Within rev-vdW-DF2, SnMoO5 [P21/m] (+0.8% isotropic strain within the (001) plane) is found to have a length of lattice vector a of 6.586 Å, a b-axis lattice constant of 3.912 Å, a lattice constant c of 6.938 Å, a density of 5.478 g/cc, an average nearest-neighbour interatomic distance of 1.884 Å and a minimum distance from Mo to its nearest neighbors of 1.690 Å. Within PW91, Fe4Co3Pt [Cmmm] (under uniaxial strain of +2% in the [010] direction) is found to have a net spin moment of 2.12 Bohr magnetons per atom. SbI3 [P63] (under uniaxial strain of -1.2% in the [11-20] direction) was studied in LDA (remark: doubtful), where its orientationally averaged effective hole mass (harmonic average) equals 0.997 m₀, its strain energy E_s equals 0.482 meV per atom and its uniaxial stress (+ tensile, − compressive) equals -0.363 GPa. Within HSE06@PBE, a sheet of Al4Se3S is found to have an electron affinity of 3.61 eV. Mo6SbS8 [R-3] (+4.5% isotropic strain within the (0001) plane) was studied in LAK, where its density of states N(E) averaged over approximately E_F ± 0.4 eV equals 0.421 states/eV per atom. Within GGA-PBE, CeNi4Cd [F-43m] is found to have a lowest zone-center optical phonon frequency (negative if imaginary) of 108.2 1/cm. Within r²SCAN, YB6 [Pm-3m] is found to have a density of states N(E) averaged over approximately E_F ± 0.2 eV of 0.120 states/eV per atom. TaNbC2 [R-3m] was studied in LDA, where its atomic volume equals 10.7 Å^3/atom. Li5NCl2 [R-3m] (under uniaxial strain of +1.5% in the [1-100] direction) was studied in r²SCAN (remark: without LO-TO splitting), where its ω_max(Γ) equals 669 1/cm. Cd4ZnHgSe2Te4 [P3m1] was studied in PET-OMAD-S (machine-learned potential), where its Hill shear modulus equals 14.47 GPa, its Hill-averaged Young's modulus equals 39.13 GPa, its elastic tensor component C11 equals 67.70 GPa, its elastic tensor component C12 equals 33.81 GPa, its elastic tensor component C13 equals 30.02 GPa and its elastic tensor component C33 equals 74.13 GPa. Within GGA-PBE, Ta3AlC2 [P63/mmc] is found to have a length of lattice vector a of 3.101 Å, a lattice constant c of 19.26 Å, a density of 12.30 g/cc and an average nearest-neighbour interatomic distance of 2.309 Å. Experimentally, it has a = 3.09, c = 19.15 Å (MAX phase) and a density of 12.2 g/cm³ (theoretical density from lattice parameters). Within rev-vdW-DF2, ZnSnS2 [P-6m2] is found to have an effective mass of electrons of 0.72 m₀. Within MS2, CsBaInP2 [P-4m2] is found to have a computed energy gap of 0.32 eV. Hf3N4 [I-43d] (+1.6% isotropic strain within the (001) plane) was studied in SevenNet-l3i5 (machine-learned potential), where its strain energy E_s equals 2.327 meV per atom and its average of the two in-plane principal stresses (tension taken as positive) equals 1.583 GPa. BaSr2Ti3O9 [P-3m1] (ε_biax = +1% in the (0001) plane, all other strains zero) was studied in GGA-PBEsol, where its orientationally averaged effective hole mass (harmonic average) equals 1.156 m₀, its strain energy E_s equals 2.932 meV per atom and its average of the two in-plane principal stresses (tension taken as positive) equals 4.231 GPa. ZrBeSi [P63/mmc] was studied in HSEsol, where its computed energy gap equals 0.00 eV. CdAl2Se2Te2 [Ama2] (ordered, space group C2, 50% unlike pairs) was studied in PET-OMAD-S (machine-learned potential), where its bulk modulus B equals 33 GPa. Within GGA-PBE, a two-dimensional structure of SnGeSe2 (ε_xx = +2%, other strain components zero, x ∥ shortest lattice vector) (remark: doubtful: the k-points may have missed a band edge, or a crossing of bands) is found to have an electron affinity of 3.65 eV. A two-dimensional structure of Mo2SeS3 (uniaxial Δa/a_0 = +2.4%, with a the shortest lattice vector) was studied in Stillinger-Weber (force field), where its strain energy E_s equals 4.822 meV per atom and its in-plane uniaxial stress (+ tensile, − compressive) equals 2.182 N/m. CsRbClI [P4mm] (-1.2% isotropic strain within the (001) plane) was studied in LDA (remark: doubtful), where its orientationally averaged effective hole mass (harmonic average) equals 1.130 m₀. In3PAsSb [Cm] was studied in revPBE (remark: doubtful: it includes the strain energy of another functional's geometry), where its formation energy per atom equals -0.20 eV per atom. CoNi2Cu [R3m] (under uniaxial strain of +1.2% in the [11-20] direction) was studied in GGA-PBE, where its density of states N(E) averaged over approximately E_F ± 0.2 eV equals 1.103 states/eV per atom, its average Fermi velocity equals 2.806 10⁵ m/s, its spin polarization near E_F equals -66.86 %, its largest atomic spin magnetic moment equals 1.671 μB, its strain energy E_s equals 1.184 meV per atom and its uniaxial stress (+ tensile, − compressive) equals 2.670 GPa. Within GGA-PBEsol, VTaO4 [P-4m2] (at 3 GPa) is found to have an atomic volume of 9.7 Å^3/atom. Within PET-OMAD-S (machine-learned potential), Al4P2NSb [Pmm2] is found to have a lowest zone-center optical phonon frequency (negative if imaginary) of 71.26 1/cm.